Computed values

crystal	system	method	remark	result
amorphous Al2O3 with 7.2 OH per nm²	reaction O-H* + SiMe2(tBu)(NMe2) → O-SiMe2(tBu)* + HNMe2 (SiMe2(tBu)(NMe2) = (tert-butyl)(dimethylamino)dimethylsilane), 1.11 nm² cell	r2SCAN+rVV10	one patch of a glass that a learned potential made; the saddle may be that of another motion; the slab has a lower form	dTS(H–N) of the bond formed in the reaction 1.02 angstrom; dTS(Si–O) of the bond formed in the reaction 1.96 angstrom; dTS(O–H) of the bond cleaved in the reaction 1.97 angstrom; dTS(Si–N) of the bond cleaved in the reaction 2.12 angstrom; lower bound for the imaginary normal-mode frequency of the first-order saddle point 72 cm⁻¹; zero-point energy correction to the transition-state energy relative to the separated reactants 0.18 eV
bare (100) face of TiN	reaction IiPr → C9H15N2* + H* (by C-H scission, with the H going to the surface's N; IiPr = 1,3-diisopropylimidazol-2-ylidene), cell footprint 1.16 nm²	r2SCAN+rVV10	crowded by its periodic images	dTS(H–N) of the bond formed in the reaction 1.22 angstrom; dTS(C–H) of the bond cleaved in the reaction 1.54 angstrom; lower bound for the imaginary normal-mode frequency of the first-order saddle point 970 cm⁻¹
α-cristobalite SiO2(101) with 4.9 single silanols per nm²	reaction O-SiH2(NHtBu)* + H → O-SiH2* + tBuNH2 (ligand's removal by a hydrogen atom; following O-H* + SiH2(NHtBu)2 → O-SiH2(NHtBu)* + tBuNH2; the grafted Si is bonded to one O of the surface), 1.63 nm² cell	r2SCAN+rVV10	the saddle covers only part of the step	d(H–N) at the TS (bond formed) 1.30 angstrom; d(Si–N) at the TS (bond cleaved) 1.79 angstrom; lower bound on the size of the imaginary frequency along the reaction coordinate at the TS 706 cm⁻¹
amorphous InGaZnO4 with 6.9 OH per nm²	reaction O-W(NtBu)2(NMe2)* + H2O → O-W(NtBu)2(OH)* + HNMe2 (co-reactant's ligand exchange; following O-H* + W(NtBu)2(NMe2)2 → O-W(NtBu)2(NMe2)* + HNMe2; the grafted W is bonded to one O and one OH of the surface), 1.16 nm² cell	r2SCAN+rVV10	one patch of a glass that a learned potential made	d(H–N) at the TS (bond formed) 1.43 angstrom; d(W–O) at the TS (bond formed) 2.28 angstrom; d(O–H) at the TS (bond cleaved) 1.10 angstrom; d(W–N) at the TS (bond cleaved) 2.17 angstrom; lower bound on the size of the imaginary frequency along the reaction coordinate at the TS 430 cm⁻¹
β-Si3N4(0001) with 6.0 Si-H and 6.0 NH per nm²	reaction BuSH → SBu* + H* (by S-H scission, opening one of the surface's Si-N bonds; BuSH = butanethiol), 1.50 nm² cell	r2SCAN+rVV10	-	dTS(H–N) of the bond formed in the reaction 1.03 angstrom; dTS(S–Si) of the bond formed in the reaction 2.41 angstrom; dTS(S–H) of the bond cleaved in the reaction 2.08 angstrom; dTS(N–Si) of the bond cleaved in the reaction 1.98 angstrom; lower bound for the imaginary normal-mode frequency of the first-order saddle point 103 cm⁻¹
a-TiO₂ slab with 4.1 surface OH per nm²	reaction O-H* + SiMe2(NMe2)2 → O-SiMe2(NMe2)* + HNMe2 (SiMe2(NMe2)2 = bis(dimethylamino)dimethylsilane), cell footprint 1.46 nm²	r2SCAN+rVV10	one patch of a glass that a learned potential made; the saddle may be that of another motion	dTS(H–N) of the bond formed in the reaction 1.02 angstrom; dTS(Si–O) of the bond formed in the reaction 3.04 angstrom; dTS(O–H) of the bond cleaved in the reaction 2.19 angstrom; dTS(Si–N) of the bond cleaved in the reaction 1.95 angstrom; lower bound for the imaginary normal-mode frequency of the first-order saddle point 35 cm⁻¹; zero-point energy correction to the transition-state energy relative to the separated reactants 0.25 eV
Si0.5Ge0.5(100)-(2×1), with one H on each dimer atom	reaction Si-H* + Hf(NMe2)4 → Si-Hf(NMe2)3* + HNMe2 (ligand exchange on a hydrogen-ended surface), 1.22 nm² cell	r2SCAN+rVV10	one random arrangement of the alloy	d(H–N) at the TS (bond formed) 1.32 angstrom; d(Hf–Si) at the TS (bond formed) 4.42 angstrom; d(Si–H) at the TS (bond cleaved) 1.82 angstrom; d(Hf–N) at the TS (bond cleaved) 2.15 angstrom; lower bound on the size of the imaginary frequency along the reaction coordinate at the TS 909 cm⁻¹
monoclinic HfO₂(1̄11) with hydroxyl coverages of 2.3 OH/nm² (terminal) and 2.3 OH/nm² (bridging)	reaction O-H* + SiMe3(NMe2) → O-SiMe3* + HNMe2 (first ligand exchange), cell cross-section 1.31 nm² parallel to the surface	r2SCAN+rVV10	other bonds change too	d(H–N) at the TS (bond formed) 1.04 angstrom; d(Si–O) at the TS (bond formed) 2.23 angstrom; d(O–H) at the TS (bond cleaved) 2.18 angstrom; d(Si–N) at the TS (bond cleaved) 1.90 angstrom; lower bound on the size of the imaginary frequency along the reaction coordinate at the TS 70 cm⁻¹
Si(110) surface with each topmost Si atom capped by one hydrogen atom	reaction Si-H* + SiMe3(NMe2) → Si-SiMe3* + HNMe2 (SiMe3(NMe2) = (dimethylamino)trimethylsilane), cell footprint 1.25 nm²	r2SCAN+rVV10	the saddle covers only part of the step	dTS(H–N) of the bond formed in the reaction 1.02 angstrom; Si-Si separation at the saddle point (bond formed in the reaction) 2.67 angstrom; dTS(Si–H) of the bond cleaved in the reaction 2.86 angstrom; dTS(Si–N) of the bond cleaved in the reaction 2.24 angstrom; lower bound for the imaginary normal-mode frequency of the first-order saddle point 68 cm⁻¹; zero-point energy correction to the transition-state energy relative to the separated reactants 0.22 eV
AlN(10-10), with one NH2 on each top Al and one H on each top N	reaction N-H* + Hf(NMe2)4 → N-Hf(NMe2)3* + HNMe2 (first ligand exchange), 0.93 nm² cell	r2SCAN+rVV10	crowded by its periodic images	d(H–N) at the TS (bond formed) 1.33 angstrom; d(Hf–N) at the TS (bond formed) 2.33 angstrom; d(N–H) at the TS (bond cleaved) 1.27 angstrom; d(Hf–N) at the TS (bond cleaved) 2.41 angstrom; lower bound on the size of the imaginary frequency along the reaction coordinate at the TS 1118 cm⁻¹
hydroxylated m-ZrO₂(1̄11), OH_br density = 4.5 nm⁻² (br = bridging)	reaction O-Hf(NEtMe)3* + H2O → O-Hf(NEtMe)2(OH)* + HNEtMe (co-reactant's ligand exchange; following O-H* + Hf(NEtMe)4 → O-Hf(NEtMe)3* + HNEtMe; the grafted Hf is bonded to two O of the surface), cell cross-section 1.33 nm² parallel to the surface	r2SCAN+rVV10	-	d(H–N) at the TS (bond formed) 1.43 angstrom; d(Hf–O) at the TS (bond formed) 2.46 angstrom; d(O–H) at the TS (bond cleaved) 1.13 angstrom; d(Hf–N) at the TS (bond cleaved) 2.23 angstrom; lower bound on the size of the imaginary frequency along the reaction coordinate at the TS 450 cm⁻¹
clean (110) facet of W	reaction C6H6N* + NH3 → aniline + NH2* at a full inhibitor layer of aniline (bound by aniline → C6H6N* + ½ H2; 2.0 per nm²), cell footprint 1.48 nm²	r2SCAN+rVV10	the reference surface relaxed to a lower form	dTS(H–N) of the bond formed in the reaction 1.22 angstrom; dTS(N–H) of the bond cleaved in the reaction 1.32 angstrom; shorter of the two scissile nitrogen–tungsten bond distances at the transition state 2.20 angstrom; nitrogen–tungsten distance in the transition state for the longer of the two such bonds broken in the reaction 3.45 angstrom; C-W interatomic distance at the TS geometry (min. of 11 bonds broken in the reaction) 2.18 angstrom; longest carbon–tungsten distance in the transition state among the 11 such bonds broken in the reaction 3.45 angstrom